First-principles data

compound  space group  case  method  remark  result
tetragonal ZrO₂  -  ruthenium interstitial  HSE06  a lower state may be missing; this method missed its lab check on levels  zero-phonon line for electron capture in charge state +3 3.51 eV; lattice reorganization energy λ (e⁻ capture, initial q = +3) 0.93 eV; average phonon energy ⟨ħω⟩ for electron trapping at a defect of charge +3 71 meV; S (Huang–Rhys, lower bound) for e⁻ capture at q = +3 13.2; classical barrier for nonradiative electron capture in the +3 charge state 1.79 eV; PL peak position for radiative electron capture by the +3 charge state 2.58 eV
diamond cubic Si  Fd-3m  interstitial W  HSE06  a lower state may be missing; this method missed its lab check on levels  zero-phonon line for electron capture in charge state +1 0.76 eV; lattice reorganization energy λ (e⁻ capture, initial q = +1) 0.10 eV; average phonon energy ⟨ħω⟩ for electron trapping at a defect of charge +1 36 meV; S (Huang–Rhys, lower bound) for e⁻ capture at q = +1 2.8; classical barrier for nonradiative electron capture in the +1 charge state 1.06 eV; PL peak position for radiative electron capture by the +1 charge state 0.66 eV
zinc blende AlAs  F-43m, No. 216  germanium atom occupying an aluminum lattice site  HSE06  this method missed its lab check on levels  zero-phonon line for hole capture in charge state 0 1.85 eV; Franck–Condon shift for hole capture at charge 0 0.23 eV; average phonon energy for hole capture in charge state 0 35 meV; Huang–Rhys factor (lower bound) for hole capture in the 0 charge state 6.7; crossing-point barrier for nonradiative multiphonon hole capture by the center in charge state 0 2.82 eV; luminescence band maximum for radiative capture of a hole by the defect with charge 0 1.62 eV
m-HfO₂  -  nickel interstitial  HSE06  a lower state may be missing; this method missed its lab check on levels  zero-phonon line for electron capture in charge state +2 2.99 eV; lattice reorganization energy λ (e⁻ capture, initial q = +2) 1.40 eV; average phonon energy ⟨ħω⟩ for electron trapping at a defect of charge +2 73 meV; S (Huang–Rhys, lower bound) for e⁻ capture at q = +2 19.2; classical barrier for nonradiative electron capture in the +2 charge state 0.45 eV; PL peak position for radiative electron capture by the +2 charge state 1.59 eV
orthorhombic HfZrO₄  Cmmm, No. 65  tungsten atom occupying a hafnium lattice site  r2SCAN with HSE06 band edges  -  zero-phonon line for hole capture in charge state +1 2.99 eV; Franck–Condon shift for hole capture at charge +1 1.06 eV; average phonon energy for hole capture in charge state +1 79 meV; Huang–Rhys factor (lower bound) for hole capture in the +1 charge state 13.4; crossing-point barrier for nonradiative multiphonon hole capture by the center in charge state +1 0.88 eV; photoluminescence linewidth at room temperature for recombination of a valence-band hole with the defect in charge state +1 0.71 eV
tetragonal perovskite BaTiO₃  -  molybdenum atom occupying a titanium lattice site  DD-RSH-CAM  the perfect host is probably unstable at 0 K  zero-phonon line for hole capture in charge state +1 2.72 eV; Franck–Condon shift for hole capture at charge +1 1.29 eV; average phonon energy for hole capture in charge state +1 79 meV; Huang–Rhys factor (lower bound) for hole capture in the +1 charge state 16.4; crossing-point barrier for nonradiative multiphonon hole capture by the center in charge state +1 0.39 eV; luminescence band maximum for radiative capture of a hole by the defect with charge +1 1.43 eV
3C-SiC  F-43m, No. 216  germanium atom occupying a carbon lattice site  HSE06  -  zero-phonon line for electron capture in charge state +1 1.79 eV; lattice reorganization energy λ (e⁻ capture, initial q = +1) 0.37 eV; average phonon energy ⟨ħω⟩ for electron trapping at a defect of charge +1 85 meV; S (Huang–Rhys, lower bound) for e⁻ capture at q = +1 4.3; classical barrier for nonradiative electron capture in the +1 charge state 1.40 eV; PL peak position for radiative electron capture by the +1 charge state 1.43 eV
monoclinic YAl₃N₄  Cm, No. 8  ruthenium atom occupying an aluminum lattice site, chemically ordered alloy, 2a site, 4 N neighbors, mean bond length 1.95 Å  DD-RSH-CAM  -  zero-phonon line for hole capture in charge state 0 2.27 eV; Franck–Condon shift for hole capture at charge 0 0.87 eV; average phonon energy for hole capture in charge state 0 68 meV; Huang–Rhys factor (lower bound) for hole capture in the 0 charge state 12.8; crossing-point barrier for nonradiative multiphonon hole capture by the center in charge state 0 0.57 eV; luminescence band maximum for radiative capture of a hole by the defect with charge 0 1.41 eV